DFT results

formula & case & functional & remark & result \\
\hline
N2H4* → 2 NH2* on (CH3)3CN-precovered Mo(110) (2.9 (CH3)3CN/nm²) & 1.75 nm² cell & r²SCAN+rVV10//rev-vdW-DF2 & not checked against measurements & ΔE of reaction with adsorbates at infinite separation -2.96 eV \\
breakdown of SiIOCH(CH3)2 already adsorbed on Si/Ti-terminated Ti5Si3(0001) into CH3CH(CH3)O* and SiI* & - & optB88-vdW//rev-vdW-DF2 & not checked against measurements; the program warned about an electronic state & ΔE of reaction with adsorbates at infinite separation -0.67 eV \\
amorphous Hf2Si2O5N2 & reaction Si-N + HCl → Si-Cl + H-N of one molecule with one Si-N bond, at one 1.7 Å bond picked for a low transition state, with the attacked Si bonded to 3 O and 1 N, and the leaving N to 2 Si and 2 Hf at angles of 88°, 121° and 142° to the bond & PBE0-D3(BJ) on r²SCAN+rVV10 geometries & the same calculation in r2SCAN+rVV10 missed its lab check on reaction energies; a learned potential made the glass; the search is unsure in glasses with a metal; the attacked bond doesn't fully break & net reaction energy E_rxn (reference: molecule in vacuum and empty glass matrix, negative values favorable) 0.35 eV \\
cleavage of Si3H8* into SiH3SiH2SiH2* + H* on a Mo3Si(110) slab terminated by Si and pre-covered by 3.7 PF3 per nm² & 1.35 nm² cell & rev-vdW-DF2 & not checked against measurements; the layer rearranges into a higher form than its reference, and a lower one may exist & ΔE of reaction with adsorbates at infinite separation -0.25 eV \\